Computed values

WNi5PtCu5 [Cm, monoclinic] was studied in PET-MAD-S 1.6 (machine-learned potential), where its mean atomic volume equals 11.7 Å3/atom.